Calculated properties

Crystal  Space group  System  Functional  Remark  Result
2H-AlN  -  defect pair of Mg substituting for Al and Zr substituting for Al, minimum-energy configuration at every charge state  HSE  not checked against measurements  formation energy relative to the unstrained crystal at -1.5% hydrostatic volume strain, charge -1, Fermi energy at the valence band edge 281 meV; formation energy relative to the unstrained crystal at +1.5% hydrostatic volume strain, charge -1, Fermi energy at the valence band edge -276 meV; ΔE_form (-2% biaxial strain, (001) plane, q = -1, EF at VBM) 982 meV; ΔE_form (+2% biaxial strain, (001) plane, q = -1, EF at VBM) -992 meV; ΔE_form (-1% strain, uniaxial stress ∥ [100], q = -1, EF at VBM, most stable orientation) 166 meV; ΔE_form (+1% strain, uniaxial stress ∥ [100], q = -1, EF at VBM, most stable orientation) -189 meV
HfO2(001) (monoclinic, hydroxylated, 7.6 bridging OH/nm²)  -  band of the O-H stretch of OH bonded to two Hf and Mo (one mode per cell) at the reacting site after the step O-H* + MoO2Cl2 → O-MoO2Cl* + HCl, 1.1 nm² surface cell  GGA-PBEsol  the product may have lower forms  bond length averaged over the stretching bonds 0.977 angstrom
hexagonal TiB2  No. 191  Zn dissolved, chemical potentials bounded by the elemental phases or spontaneous vacancy formation, competing compounds not considered  optB86b-vdW on r2SCAN geometries  not checked against measurements; may not be converged with the cell's size; this route is in doubt  equilibrium Ea for interstitial diffusion from the ground-state site, Ti-rich 8.09 eV; equilibrium Ea for interstitial diffusion from the ground-state site, B-rich 8.85 eV
a-InGaZnO (In:Ga:Zn = 5:1:3)  -  O atom (bonded to 3 In and 1 Ga at 1.86 to 2.39 Å), defect-free, melt-quenched sample 6  r²SCAN  such values missed their lab check; a learned potential made the glass  ¹⁷O C_Q 4.52 MHz; electric field gradient asymmetry parameter 0.66
F-43m phase of InP with N-for-P substitution at 6.25% of the P positions (doping level 1.2×10²¹ cm⁻³)  -  without spin-orbit coupling, r2SCAN+rVV10 cell size and shape kept as before doping, periodically spaced neutral dopants  LAK on r2SCAN geometries  not checked against measurements  number of free carriers per dopant atom in the host bands 0.00
α-cristobalite SiO2 cut along the (101) plane and hydroxylated to 4.9 Q³ Si–OH groups per nm²  -  etch step (*CH2)SiF(CH3)2 + H2O(g) → *CH3 + SiF(CH3)2(OH)(g) (H2O breaking the last Si-C back bond), cell area 1.63 nm²  HSE06-D3(BJ)//r2SCAN+rVV10  -  computed thin-slab energy gap before the reaction step, taking surface states into account 7.31 eV; highest occupied level of the slab relative to the vacuum level before reaction -8.31 eV; E_LUMO − E_vac of the slab before reaction -1.00 eV; computed thin-slab band gap including surface states at the transition state 6.77 eV; computed HOMO–LUMO gap of the thin slab after the step (including surface states, any gaseous product removed) 7.49 eV; top of the slab's occupied states relative to vacuum at the end of the step, with any evolved gas removed -8.81 eV
(001)Si/Al2O3 structure  -  O atom (bonded to 3 Al at 1.77 to 1.94 Å; 5.1 Å from the defect's centre; 2.7 Å into the amorphous Al2O3 from the interface) at an O vacancy (charge 0; 4.3 Å into the amorphous Al2O3 from the interface) in a stack  HSE06 ΔSCF  atoms' shifts narrowly missed their lab check; one small model of the interface  ΔBE (O 1s, same atom, with defect minus without) 0.02 eV
aqueous oxidation of the Ge-H bond of GeH(SiH3)2-H (a SiGe cluster model) by H2O2 with HCl  -  microsolvated by 3 additional waters, 1 M etchant with its components preassociated, oxidation in a single step  ωB97M-V/SMD//B3LYP-D4  this method missed its lab check; the change with temperature is unreliable; B3LYP-D4 and ωB97M-V disagree, so the saddle may be misplaced; ωB97M-V's barriers for Ge and SiGe are far above those from measured etch rates  Gibbs free energy barrier at 80 °C (largest rise from the reactants or any preceding minimum) 138.3 kJ mol⁻¹; log10 of the per-bond transition state theory rate in s⁻¹ at 80 °C with 1 M preformed etchant complex -7.6